DFT results

[DFT (r2SCAN)] Heusler MnCo2Si (No. 225) (remark: without LO-TO splitting): highest Γ-point phonon frequency = 327 cm-1